Simulation summary

Task: estimate the r2SCAN result for TaPt$_8$ (space group I4/mmm, No. 139) (-0.8% [100] uniaxial strain).
Answer: lowest optical phonon at the zone centre (negative if imaginary) 89.21 cm⁻¹

Q: What does HSE06 give for Cu3Au-type MnNi$_3$ (+2% [001] uniaxial strain)?
A: The density of states within about 0.2 eV of the Fermi level is 0.318 states/eV per atom, the spin polarisation near the Fermi level is -23.76 %, the largest spin moment on one atom is 3.952 μB, the energy relative to the unstrained cell is 1.184 meV/atom and the uniaxial stress, positive in tension is 2.063 GPa.
As measured, unstrained MnNi3 (Pm-3m) has an ordered moment of 3.18 μB (for Mn, ordered alloy, average Mn moment).

Task: estimate the PET-MAD-S 1.6 (machine-learned potential) result for Tl$_6$Si$_5$ (space group R$\bar{3}$c, No. 167).
Answer: lowest optical phonon at the zone centre (negative if imaginary) 22.33 cm⁻¹

Task: estimate the WC result for CaAgAs (space group F$\bar{4}$3m, No. 216).
Answer: computed band gap 0.00 eV